Computed values

H adatom on acetylacetonate-covered Ir(111) (1.9 ligands nm⁻²), 1.61 nm² cell, acac: acetylacetonate by rev-vdW-DF2 -> minimum adsorbate–surface H–Ir distance 1.60 Å